DFT results

We ran PBE+D3(BJ) on CuIn in Pm-3m, No. 221 and found that its volume per atom is 17.0 Å³ per atom.